Calculated properties

Task: estimate the r2SCAN result for β-K2SO4-type Tl$_{2}$SeO$_{4}$.
Answer: shear modulus 7 GPa and tensile modulus 20 GPa

Q: What does r2SCAN give for beta-NaFeO2-type SnMgN$_{2}$?
A: The E$_{f}$ is -0.50 eV atom⁻¹.

Task: estimate the an optimally tuned hybrid (PBE-based, with a spin-orbit correction) result for BaBi2F8 (space group C2/m).
Answer: excess of the minimum direct energy gap over E$_{g}$ as predicted by the optimally tuned hybrid 0.02 eV

Q: What does r2SCAN give for the (100) surface of Fe7Ni (space group Im-3m) (remark: on the Fe3Ni side of (100), O next to Fe, H to Ni)?
A: The energy barrier for H$_{2}$O dissociation from the molecularly adsorbed state (r²SCAN) is 0.43 eV and the transition-state (TS) energy for H$_{2}$O splitting at the r2SCAN level is -0.159 eV.